At the r2SCAN level, CuAuSn in I4/mmm (+3.6% uniaxial deformation along [100]) shows a c-axis length of 12.60 angstrom, a ρ_calc of 11.44 g/cm³, a nearest-neighbor distance averaged over all atoms of 2.672 angstrom, a shortest Au–X distance (X in the first shell) of 2.622 angstrom, a first-shell Au bond distance (max.) of 2.971 angstrom and a mean transverse normal strain of -1.056 %.